Within LAK on r2SCAN geometries, an In atom (bonded to 5 O; 3.16 Å from the defect) at an O vacancy holding one H (charge +1; as H on metal; the missing O was bonded to 1 In, 1 Ga and 1 Zn; nearest metals Zn at 1.9 Å, In at 2.2 Å, Zn at 2.7 Å, Ga at 2.9 Å and In at 3.2 Å) in underdense amorphous InGaZnO4 of density 5.24 g/cm³ (remark: such values missed their lab check, which had only other elements; a learned potential made the glass) is found to have a ¹¹⁵In NMR quadrupolar coupling parameter C_Q of 160 MHz.